Simulation summary

Task: estimate the r²SCAN+rVV10 shifted to the HSE06 gap result for CeTbAgS4 [Imma].
Answer: n(0) 2.60, high-frequency relative permittivity 6.77, refractive index n (λ = 589 nm) 3.14, long-wavelength birefringence 0.064, birefringence (λ = 589 nm) 0.094 and photon energy hν at the 1 per micron onset of direct absorption 2.16 eV

Task: estimate the r²SCAN shifted to the HSE06 gap result for BaNb2O3(AsO4)2 [R-3m].
Answer: n(0) 1.92, high-frequency relative permittivity 3.68, refractive index n (λ = 589 nm) 1.97, long-wavelength birefringence 0.025, birefringence (λ = 589 nm) 0.040 and Abbe number 23

Q: What does r²SCAN shifted to the HSE06 gap give for CdGaBO4 [I-4]?
A: The n(0) is 1.77, the high-frequency relative permittivity is 3.12, the refractive index n (λ = 589 nm) is 1.79, the long-wavelength birefringence is 0.021, the birefringence (λ = 589 nm) is 0.021 and the Abbe number is 44.

Task: estimate the r²SCAN shifted to the HSE06 gap result for Li4PbGeO6 [C2].
Answer: n(0) 1.92, high-frequency relative permittivity 3.68, refractive index n (λ = 589 nm) 1.96, long-wavelength birefringence 0.097, birefringence (λ = 589 nm) 0.108 and Abbe number 28

Task: estimate the r²SCAN+rVV10 shifted to the HSE06 gap result for K3AlTe3 [P21/c].
Answer: n(0) 2.14, high-frequency relative permittivity 4.57, refractive index n (λ = 589 nm) 2.27, long-wavelength birefringence 0.042, birefringence (λ = 589 nm) 0.055 and Abbe number 12

Q: What does r²SCAN shifted to the HSE06 gap give for ScCmGe2O7 [C2]?
A: The n(0) is 1.84, the high-frequency relative permittivity is 3.38, the refractive index n (λ = 589 nm) is 1.86, the long-wavelength birefringence is 0.051, the birefringence (λ = 589 nm) is 0.054 and the Abbe number is 49.

Q: What does r²SCAN+rVV10 shifted to the HSE06 gap give for potassium sodium strontium chloride (KNaSrCl4) [Imma]?
A: The n(0) is 1.58, the high-frequency relative permittivity is 2.50, the refractive index n (λ = 589 nm) is 1.60, the long-wavelength birefringence is 0.015, the birefringence (λ = 589 nm) is 0.016 and the Abbe number is 48.

Q: What does r²SCAN+rVV10 shifted to the HSE06 gap give for (NH4)2C4N12 [C2/m]?
A: The n(0) is 1.78, the high-frequency relative permittivity is 3.17, the refractive index n (λ = 589 nm) is 1.83, the long-wavelength birefringence is 0.555, the birefringence (λ = 589 nm) is 0.626 and the Abbe number is 19.

Q: What does r²SCAN+U shifted to the HSE06 gap give for magnesium nickel fluoride (MgNiF5) [C2/c]?
A: The n(0) is 1.57, the high-frequency relative permittivity is 2.48, the refractive index n (λ = 589 nm) is 1.60, the long-wavelength birefringence is 0.145, the birefringence (λ = 589 nm) is 0.167 and the Abbe number is 24.

Q: What does r²SCAN+rVV10 shifted to the HSE06 gap give for rubidium gallium zirconium chloride (RbGaZrCl6) [P-31c]?
A: The n(0) is 1.84, the high-frequency relative permittivity is 3.39, the refractive index n (λ = 589 nm) is 1.92, the long-wavelength birefringence is 0.113, the birefringence (λ = 589 nm) is 0.164 and the Abbe number is 12.

Q: What does r²SCAN shifted to the HSE06 gap give for magnesium hafnium sulfide (Mg6HfS8) [Fm-3m]?
A: The n(0) is 2.30, the high-frequency relative permittivity is 5.31, the refractive index n (λ = 589 nm) is 2.41, the Abbe number is 17, the photon energy hν at the 1 per micron onset of direct absorption is 3.41 eV and the calculated absorption onset relative to the band gap is 0.03 eV.

Q: What does r²SCAN+U shifted to the HSE06 gap give for Li4ScCrO6 [C2]?
A: The n(0) is 2.26, the high-frequency relative permittivity is 5.13, the refractive index n (λ = 589 nm) is 2.59, the long-wavelength birefringence is 0.292, the birefringence (λ = 589 nm) is 0.534 and the photon energy hν at the 1 per micron onset of direct absorption is 2.26 eV.

Q: What does r²SCAN+rVV10 shifted to the HSE06 gap give for PbGa2UCl8 [P2/m]?
A: The n(0) is 1.91, the high-frequency relative permittivity is 3.66, the refractive index n (λ = 589 nm) is 1.98, the long-wavelength birefringence is 0.123, the birefringence (λ = 589 nm) is 0.151 and the photon energy hν at the 1 per micron onset of direct absorption is 2.99 eV.

Q: What does r²SCAN+rVV10 shifted to the HSE06 gap give for Ag2HgCl4 [I-42m]?
A: The n(0) is 1.94, the high-frequency relative permittivity is 3.76, the refractive index n (λ = 589 nm) is 2.03, the long-wavelength birefringence is 0.048, the birefringence (λ = 589 nm) is 0.045 and the photon energy hν at the 1 per micron onset of direct absorption is 2.56 eV.

Task: estimate the r²SCAN shifted to the HSE06 gap result for Cs2Ca2P6O18·2H2O [P21/c].
Answer: n(0) 1.54, high-frequency relative permittivity 2.36, refractive index n (λ = 589 nm) 1.55, long-wavelength birefringence 0.024, birefringence (λ = 589 nm) 0.024 and Abbe number 80

Q: What does r²SCAN shifted to the HSE06 gap give for BaErAgS3 [C2/m]?
A: The n(0) is 2.41, the high-frequency relative permittivity is 5.80, the refractive index n (λ = 589 nm) is 2.58, the long-wavelength birefringence is 0.021, the birefringence (λ = 589 nm) is 0.086 and the photon energy hν at the 1 per micron onset of direct absorption is 2.66 eV.

Task: estimate the r²SCAN+rVV10 shifted to the HSE06 gap result for IrSbS4 [C2/m].
Answer: n(0) 3.14, high-frequency relative permittivity 9.88, refractive index n (λ = 589 nm) 3.75, long-wavelength birefringence 0.617, birefringence (λ = 589 nm) 0.951 and photon energy hν at the 1 per micron onset of direct absorption 2.19 eV

Q: What does r²SCAN+rVV10 shifted to the HSE06 gap give for AgMg2AlSe4 [I-42m]?
A: The n(0) is 2.25, the high-frequency relative permittivity is 5.05, the refractive index n (λ = 589 nm) is 2.36, the long-wavelength birefringence is 0.039, the birefringence (λ = 589 nm) is 0.046 and the Abbe number is 14.

In the lab, Cu2(OH)3Cl (P21/m) shows a refractive index of 1.8 (botallackite, at 589 nm, middle principal value). In the lab, Cu2(OH)3Cl (atacamite, Pnma) shows a size of the birefringence of 0.047 (single crystal, at 589 nm).
Q: What does r²SCAN+rVV10 shifted to the HSE06 gap give for Cu2(OH)3Cl [P21/m]?
A: The n(0) is 1.81, the high-frequency relative permittivity is 3.27, the refractive index n (λ = 589 nm) is 1.85, the long-wavelength birefringence is 0.072, the birefringence (λ = 589 nm) is 0.093 and the Abbe number is 24.

Task: estimate the r²SCAN shifted to the HSE06 gap result for Rb2ThSi3O9 [P63/m].
Answer: n(0) 1.61, high-frequency relative permittivity 2.59, refractive index n (λ = 589 nm) 1.62, long-wavelength birefringence 0.018, birefringence (λ = 589 nm) 0.020 and Abbe number 66

Task: estimate the r²SCAN shifted to the HSE06 gap result for strontium aluminum tantalate (Sr2AlTaO6) [P4/mmm].
Answer: n(0) 1.99, high-frequency relative permittivity 3.95, refractive index n (λ = 589 nm) 2.03, long-wavelength birefringence 0.063, birefringence (λ = 589 nm) 0.071 and photon energy hν at the 1 per micron onset of direct absorption 4.78 eV

Q: What does r²SCAN+U shifted to the HSE06 gap give for nickel palladium neptunium oxide (NiPdNpO6) [P-31c]?
A: The n(0) is 2.66, the high-frequency relative permittivity is 7.09, the refractive index n (λ = 589 nm) is 2.91, the long-wavelength birefringence is 0.311, the birefringence (λ = 589 nm) is 0.384 and the photon energy hν at the 1 per micron onset of direct absorption is 2.53 eV.

Task: estimate the r²SCAN+U shifted to the HSE06 gap result for LiFePtO4 [Imma].
Answer: n(0) 2.24, high-frequency relative permittivity 5.00, refractive index n (λ = 589 nm) 2.33, long-wavelength birefringence 0.118, birefringence (λ = 589 nm) 0.122 and photon energy hν at the 1 per micron onset of direct absorption 2.85 eV

Q: What does r²SCAN+rVV10 shifted to the HSE06 gap give for ordered Mg0.5Zn0.5Br2 [C2/m]?
A: The n(0) is 1.93, the high-frequency relative permittivity is 3.74, the refractive index n (λ = 589 nm) is 1.98, the long-wavelength birefringence is 0.039, the birefringence (λ = 589 nm) is 0.043 and the Abbe number is 32.

Q: What does r²SCAN shifted to the HSE06 gap+SOC give for RbTlAl2Br8 [R-3]?
A: The n(0) is 1.80, the high-frequency relative permittivity is 3.25, the refractive index n (λ = 589 nm) is 1.84, the long-wavelength birefringence is 0.010, the birefringence (λ = 589 nm) is 0.012 and the Abbe number is 28.

Q: What does r²SCAN shifted to the HSE06 gap give for potassium sodium lithium oxide (K2NaLiO2) [Ibam]?
A: The n(0) is 1.68, the high-frequency relative permittivity is 2.83, the refractive index n (λ = 589 nm) is 1.71, the long-wavelength birefringence is 0.025, the birefringence (λ = 589 nm) is 0.028 and the Abbe number is 30.

Task: estimate the r²SCAN+rVV10 shifted to the HSE06 gap result for rubidium zinc tin telluride (Rb2ZnSnTe4) [I-42m].
Answer: n(0) 2.61, high-frequency relative permittivity 6.84, refractive index n (λ = 589 nm) 3.09, long-wavelength birefringence 0.341, birefringence (λ = 589 nm) 0.471 and photon energy hν at the 1 per micron onset of direct absorption 2.24 eV

Q: What does r²SCAN+rVV10 shifted to the HSE06 gap give for cesium cadmium antimonide (Cs4CdSb2) [R-3m]?
A: The n(0) is 2.36, the high-frequency relative permittivity is 5.59, the refractive index n (λ = 589 nm) is 3.13, the long-wavelength birefringence is 0.490, the birefringence (λ = 589 nm) is 1.171 and the photon energy hν at the 1 per micron onset of direct absorption is 1.98 eV.

Task: estimate the r²SCAN+U shifted to the HSE06 gap result for strontium chromite (SrCrO3) [P4/mbm].
Answer: n(0) 2.60, high-frequency relative permittivity 6.75, refractive index n (λ = 589 nm) 3.08, photon energy hν at the 1 per micron onset of direct absorption 2.45 eV, calculated absorption onset relative to the band gap 0.35 eV and photon energy hν at the 10 per micron onset of direct absorption 2.60 eV

Task: estimate the r²SCAN+rVV10 shifted to the HSE06 gap result for CsTl2HCl4 [Fmm2].
Answer: n(0) 1.93, high-frequency relative permittivity 3.74, refractive index n (λ = 589 nm) 2.01, long-wavelength birefringence 0.217, birefringence (λ = 589 nm) 0.252 and Abbe number 17

Experimentally, Na2Ca(SO4)2 (C2/c) has a refractive index of 1.535 (glauberite, single crystal, at 589 nm, optically anisotropic) and a size of the birefringence of 0.021 (glauberite, single crystal, at 589 nm).
Q: What does r²SCAN shifted to the HSE06 gap give for sodium calcium sulfate (Na2Ca(SO4)2) [C2/c]?
A: The n(0) is 1.57, the high-frequency relative permittivity is 2.45, the refractive index n (λ = 589 nm) is 1.58, the long-wavelength birefringence is 0.022, the birefringence (λ = 589 nm) is 0.023 and the Abbe number is 82.

Task: estimate the r²SCAN+rVV10 shifted to the HSE06 gap result for RaSrBiAt [R3m].
Answer: n(0) 2.67, high-frequency relative permittivity 7.12, refractive index n (λ = 589 nm) 3.09, long-wavelength birefringence 0.040, birefringence (λ = 589 nm) 0.094 and photon energy hν at the 1 per micron onset of direct absorption 1.27 eV